{"compound": "Sc6UO12", "space_group": "R-3", "method": "PBEsol+U", "B0 [GPa]": 167}
{"compound": "CO2-III", "space_group": "Cmce", "system": "at 8 GPa", "method": "rVV10", "effective mass of electrons [mₑ]": 1.14}
{"compound": "HfZr2N", "space_group": "Cmc2_1", "system": "-3% biaxial strain parallel to (010)", "method": "v2-sregTM", "mean density of states in a window of roughly ±0.2 eV centred on EF [states/eV per atom]": 0.677}
{"compound": "Nb2V2Si3", "space_group": "C2/m", "method": "DFT (PBEsol)", "ΘD (elastic) [K]": 492.4}
{"compound": "Ba3SrMg4", "space_group": "P4/mmm", "method": "DFT (LDA)", "enthalpy of formation [eV atom⁻¹]": -0.12}
{"compound": "Cs2LiRhF6", "space_group": "P-3m1", "method": "PET-MAD-S 1.6 (machine-learned potential)", "atomic volume [Å3/atom]": 17.2}
{"compound": "Hf3TaAl2C2", "space_group": "P3m1", "method": "hybrid DFT (HSE06)", "calculated electronic band gap [eV]": 0.00}
{"compound": "HfTiZr4Si4", "space_group": "P4/m", "method": "PET-OMat-S (machine-learned potential)", "C44 [GPa]": 106.8, "Poisson's ratio (Hill)": 0.242, "polycrystalline longitudinal sound velocity [km s⁻¹]": 6.196, "transverse acoustic velocity vT in polycrystalline form [km s⁻¹]": 3.617, "ΘD (elastic) [K]": 454.4}
{"compound": "In6P4SbAs", "space_group": "C222", "method": "vdW-DF-C09", "enthalpy of formation [eV atom⁻¹]": -0.13}
{"compound": "CuRuFeAl", "space_group": "F-43m", "method": "MACE-MPA-0 (machine-learned potential)", "atomic volume [Å3/atom]": 13.1}
{"compound": "Ta4FeCu3", "space_group": "P4/mmm", "method": "DFT (r2SCAN)", "density [g/cm3]": 13.78, "average nearest-neighbor distance [angstrom]": 2.681, "unit cell dimension a [angstrom]": 2.826, "cell parameter along the c axis [angstrom]": 14.64, "average first-shell bond length around the Ta site [angstrom]": 2.809}
{"compound": "CaPb2Te3", "space_group": "Immm", "method": "hybrid DFT (HSE06)", "calculated Eg^dir [eV]": 1.895}
{"compound": "Ti5Se4", "space_group": "I4/m", "method": "DFT (PBEsol)", "atomic volume [Å3/atom]": 17.5}
{"compound": "carbonyl sulfide (COS)", "space_group": "R3m", "system": "P = 3 GPa", "method": "HSE06+D3", "unit cell dimension a [angstrom]": 5.687, "cell parameter along the c axis [angstrom]": 5.603, "density [g/cm3]": 1.907, "average nearest-neighbor distance [angstrom]": 1.288, "minimum first-shell distance around O [angstrom]": 1.161, "maximum first-shell bond length around oxygen [angstrom]": 1.161, "experimental value": "COS (F0_2, R3m) at ambient pressure: a = 6.21, c = 5.87 Å (below 135 K)"}
{"compound": "Cu2HgSnS4", "space_group": "Ama2", "method": "SCAN+rVV10", "remark": "doubtful: it includes the strain energy of another functional's geometry", "enthalpy of formation [eV atom⁻¹]": -0.32}
{"compound": "PdInF6", "space_group": "P-1", "system": "uniaxially strained by +1.2% along [100]", "method": "AM05", "remark": "doubtful: the average over energy may be far from the value at the Fermi level itself, and can even change the other way", "mean density of states in a window of roughly ±0.2 eV centred on EF [states/eV per atom]": 0.600}